{"compound": "triclinic Mg7(HPO4)4(PO4)2", "space_group": "P-1", "method": "r2SCAN", "hydrostatic pressure coefficient of the energy gap [meV/GPa]": 57.8, "calculated V(dE_g/dV) [eV]": -6.07, "calculated aV (lowest direct gap) [eV]": -6.55, "B [GPa]": 105}